[HSE06 hybrid DFT] double perovskite La2LiNbO6, -1% biaxial strain in the (001) plane: calculated energy gap = 5.14 eV
[DFT-LDA] N4Ta3V3 [P4mm, no. 99]: calculated energy gap = 0.00 eV
[evGW0@PBEsol] HfO2 [Pmn21], +1.12% shear strain between [100] and [010]: calculated energy gap = 5.81 eV [experiment: HfO2 (phase not stated): band gap 5.6 eV (approximate, gate dielectric)]
[HSE06 hybrid DFT] cubic double perovskite Ba2O6WZn, +2.4% biaxial strain in the (110) plane: calculated energy gap = 4.47 eV